At the r²SCAN level, a Zn atom (bonded to 4 O; 3.99 Å from the defect) at an O vacancy with one H 3.4 Å away (charge -1; as H on metal; the missing O was bonded to 3 In and 1 Zn; the metals nearest to the vacant site are Zn at 1.6 Å, In at 1.9 Å, In at 1.9 Å, In at 2.8 Å and In at 3.4 Å) in amorphous ternary oxide containing indium and zinc in a mole ratio of 1 to 1 (remark: not checked against measurements; a learned potential made the glass; it may ionize in a larger cell; metals trap two of the electrons, and in HSE06 such forms are almost never as stable as charge +1; without the cell's charged background, about 0.2 eV higher per unit of positive charge; with the core hole its sign may differ) shows an initial-state Zn 1s core-level binding energy shift relative to the Zn average in the defect-free film of 0.24 eV and a Zn 1s binding energy shift without final-state effects, relative to the same atom in the absence of the defect of -0.05 eV.

At the r²SCAN level, a Zn atom (bonded to 4 O and 1 H; to 4 O without the defect; 1.84 Å from the defect) at an O vacancy holding one H (charge -1; as H on metal; the missing O was bonded to 3 In and 1 Zn; nearest metals In at 1.9 Å, In at 2.1 Å, In at 2.6 Å, Zn at 2.7 Å and In at 2.9 Å) in amorphous ternary oxide containing indium and zinc in a mole ratio of 2 to 1 (remark: not checked against measurements; a learned potential made the glass; it may ionize in a larger cell; metals trap two of the electrons, and in HSE06 such forms are almost never as stable as charge +1; without the cell's charged background, about 0.2 eV higher per unit of positive charge; with the core hole its sign may differ) shows an initial-state Zn 1s core-level binding energy shift relative to the Zn average in the defect-free film of 0.43 eV and a Zn 1s binding energy shift without final-state effects, relative to the same atom in the absence of the defect of -0.19 eV.

At the r²SCAN level, a Zn atom (bonded to 4 O; 3.96 Å from the defect) at an O vacancy holding two H (charge +2; as one H on metal and a hydroxyl; the missing O was bonded to 2 Ga and 1 Zn; nearest metals Ga at 1.8 Å, Ga at 1.9 Å, Zn at 3.2 Å, Ga at 3.4 Å and Ga at 3.5 Å) in amorphous ternary oxide containing gallium and zinc in a mole ratio of 2 to 1 (remark: not checked against measurements; a learned potential made the glass; without the cell's charged background, about 0.2 eV higher per unit of positive charge; with the core hole its sign may differ) shows an initial-state Zn 1s core-level binding energy shift relative to the Zn average in the defect-free film of -0.09 eV and a Zn 1s binding energy shift without final-state effects, relative to the same atom in the absence of the defect of 0.49 eV.

According to r²SCAN, a Zn atom (neighbours O at 1.91, 1.94 and 1.96 Å; H at 1.67 Å; nearest metal Zn at 2.76 Å; 1.67 Å from the defect) at interstitial H (charge -1; as H on metal; nearest metals Zn at 1.7 Å, Zn at 1.7 Å, Zn at 1.9 Å, Zn at 3.1 Å and Zn at 3.2 Å) in amorphous ternary oxide containing indium and zinc in a mole ratio of 1 to 5 (remark: not checked against measurements; a learned potential made the glass; usually not the lowest form at this charge; without the cell's charged background, about 0.2 eV higher per unit of positive charge; with the core hole its sign may differ) has an initial-state Zn 1s core-level binding energy shift relative to the Zn average in the defect-free film of 0.88 eV and a Zn 1s binding energy shift without final-state effects, relative to the same atom in the absence of the defect of 0.81 eV.

According to r²SCAN, a Zn atom (bonded to 4 O; 3.98 Å from the defect) at an O vacancy (charge +2; the missing O was bonded to 1 Ga and 2 Zn; nearest metals Zn at 2.2 Å, Zn at 2.3 Å, Ga at 2.7 Å, Ga at 3.1 Å and Zn at 3.3 Å) in amorphous ternary oxide containing gallium and zinc in a mole ratio of 1 to 5 (remark: not checked against measurements; a learned potential made the glass; includes a lasting rearrangement of the glass; without the cell's charged background, about 0.2 eV higher per unit of positive charge; with the core hole its sign may differ) has an initial-state Zn 1s core-level binding energy shift relative to the Zn average in the defect-free film of 0.01 eV and a Zn 1s binding energy shift without final-state effects, relative to the same atom in the absence of the defect of 0.11 eV.

At the r²SCAN level, a Zn atom (bonded to 5 O; 2.54 Å from the defect) at interstitial H (charge +1; as a hydroxyl; nearest metals Ga at 2.2 Å, Zn at 2.4 Å, Zn at 2.4 Å, Zn at 2.5 Å and In at 2.7 Å) in a-InGaZnO₄ (cooling rate 3 K/ps) (remark: not checked against measurements; a learned potential made the glass; without the cell's charged background, about 0.2 eV higher per unit of positive charge; with the core hole its sign may differ) shows an initial-state Zn 1s core-level binding energy shift relative to the Zn average in the defect-free film of -0.18 eV and a Zn 1s binding energy shift without final-state effects, relative to the same atom in the absence of the defect of 0.26 eV.

According to r²SCAN, a Zn atom (bonded to 5 O; 3.65 Å from the defect) at an O vacancy with one H 2.0 Å away (charge -1; as H on metal; the missing O was bonded to 1 In, 1 Ga and 1 Zn; the metals nearest to the vacant site are Zn at 1.6 Å, Ga at 1.7 Å, In at 2.3 Å, Zn at 3.4 Å and In at 3.4 Å) in amorphous mixed oxide of indium, gallium and zinc in the atomic proportions 5:1:6 (remark: not checked against measurements; a learned potential made the glass; it may ionize in a larger cell; metals trap two of the electrons, and in HSE06 such forms are almost never as stable as charge +1; without the cell's charged background, about 0.2 eV higher per unit of positive charge; with the core hole its sign may differ) has an initial-state Zn 1s core-level binding energy shift relative to the Zn average in the defect-free film of -0.04 eV and a Zn 1s binding energy shift without final-state effects, relative to the same atom in the absence of the defect of 0.01 eV.

At the r²SCAN level, a Zn atom (neighbours O at 1.95, 1.97, 2.00 and 2.04 Å; nearest metal Ga at 3.04 Å; 2.01 Å from the defect) at an O vacancy (charge +2; the missing O was bonded to 2 Ga and 1 Zn; nearest metals Ga at 1.6 Å, Ga at 2.0 Å, Zn at 2.0 Å, Zn at 3.0 Å and Zn at 3.4 Å) in amorphous ternary oxide containing gallium and zinc in a mole ratio of 1 to 1 (remark: not checked against measurements; a learned potential made the glass; includes a lasting rearrangement of the glass; without the cell's charged background, about 0.2 eV higher per unit of positive charge; with the core hole its sign may differ) shows an initial-state Zn 1s core-level binding energy shift relative to the Zn average in the defect-free film of -0.16 eV and a Zn 1s binding energy shift without final-state effects, relative to the same atom in the absence of the defect of -0.35 eV.

According to r²SCAN, a Zn atom (bonded to 4 O; 3.79 Å from the defect) at an O vacancy holding two H (charge +2; as one H on metal and a hydroxyl; the missing O was bonded to 2 In and 1 Zn; nearest metals In at 1.8 Å, Zn at 2.5 Å, Zn at 2.7 Å, In at 2.8 Å and Zn at 3.2 Å) in amorphous mixed oxide of indium, gallium and zinc in the atomic proportions 2:1:2 (remark: not checked against measurements; a learned potential made the glass; the structure isn't a minimum in HSE06; includes a lasting rearrangement of the glass; without the cell's charged background, about 0.2 eV higher per unit of positive charge; with the core hole its sign may differ) has an initial-state Zn 1s core-level binding energy shift relative to the Zn average in the defect-free film of -0.03 eV and a Zn 1s binding energy shift without final-state effects, relative to the same atom in the absence of the defect of -0.04 eV.

According to r²SCAN, a Zn atom (bonded to 5 O; to 4 O without the defect; 2.63 Å from the defect) at an O vacancy holding two H (charge 0; as two H on metals; the missing O was bonded to 2 In and 2 Zn; nearest metals Zn at 1.9 Å, In at 2.4 Å, Zn at 2.6 Å, In at 2.8 Å and Zn at 3.0 Å) in amorphous In-Zn oxide (In:Zn = 1:2) (remark: not checked against measurements; a learned potential made the glass; with the core hole its sign may differ) has an initial-state Zn 1s core-level binding energy shift relative to the Zn average in the defect-free film of 0.06 eV and a Zn 1s binding energy shift without final-state effects, relative to the same atom in the absence of the defect of 0.29 eV.

At the r²SCAN level, a Zn atom (bonded to 4 O; to 5 O without the defect; 3.85 Å from the defect) at an O vacancy (charge 0; the missing O was bonded to 1 Ga and 3 Zn; nearest metals Zn at 1.4 Å, Ga at 1.6 Å, Zn at 2.4 Å, Zn at 2.6 Å and Zn at 3.3 Å) in amorphous mixed oxide of indium, gallium and zinc in the atomic proportions 1:3:6 (remark: not checked against measurements; a learned potential made the glass; includes a lasting rearrangement of the glass; with the core hole its sign may differ) shows an initial-state Zn 1s core-level binding energy shift relative to the Zn average in the defect-free film of -0.15 eV and a Zn 1s binding energy shift without final-state effects, relative to the same atom in the absence of the defect of 0.01 eV.

At the r²SCAN level, a Zn atom (bonded to 3 O and 1 H; to 4 O without the defect; 1.73 Å from the defect) at an O vacancy holding one H (charge -1; as H on metal; the missing O was bonded to 1 Ga and 3 Zn; nearest metals Ga at 1.8 Å, Zn at 1.9 Å, Zn at 2.5 Å, Zn at 2.9 Å and Zn at 3.3 Å) in amorphous mixed oxide of indium, gallium and zinc in the atomic proportions 2:1:3 (remark: not checked against measurements; a learned potential made the glass; it may ionize in a larger cell; metals trap two of the electrons, and in HSE06 such forms are almost never as stable as charge +1; without the cell's charged background, about 0.2 eV higher per unit of positive charge; with the core hole its sign may differ) shows an initial-state Zn 1s core-level binding energy shift relative to the Zn average in the defect-free film of 0.30 eV and a Zn 1s binding energy shift without final-state effects, relative to the same atom in the absence of the defect of 0.65 eV.